First-principles data

transition state in the aqueous oxidation of the Ge-H bond of Ge(SiH3)2(OH)-H (a cluster model of SiGe) by peracetic acid, 3 further explicit waters, etchant at 1 mol/L, one-step oxidation; at this point: Ge-O forms, H-O forms, Ge-H breaks, O-O breaks and 2 H transfers / ωB97M-V/SMD//B3LYP-D4 (remark: probably too high, as this functional overestimates saddles with a long O-O bond) / Ge-H Wiberg bond order (bond to the leaving group): 0.66 / IAO atomic charge at the Ge centre: 0.54 e / partial charge on the leaving hydrogen from intrinsic atomic orbital analysis: 0.01 e / Wiberg bond index (WBI) for the incipient Ge–O bond: 0.11